Calculated properties

r2SCAN+rVV10 run on GeSb2SeTe3 (R3m), sheet, 2 layers (remark: doubtful) finished: electron work function = 4.12 eV
GGA-PBEsol run on Al2O3 (aluminium oxide) (R-3), neutral V(Al) (site 1 of 3), calculated in a cell of 70 atoms finished: total magnetic moment per cell = 3 μB, maximum atom-resolved spin moment = 0.277 μB